- amorphous InGaZnO4 with 6.9 OH per nm², O atom (in C6H15O3Si; bonded to C and Si; accepting an H bond from O; one of 2 alike) of the adsorbed product of the step O-H* + Si(OEt)4 → O-Si(OEt)3* + EtOH, coverage 0.86 per nm²: PBEsol ΔSCF on r²SCAN+rVV10 geometries (remark: not checked against measurements; one small patch, and a learned potential made the glass; the surface is metastable, as it has a lower form; the product may have lower forms) O 1s core-electron binding energy shift (ΔCEBE) relative to O bonded to C and Si in the free TEOS molecule -0.48 eV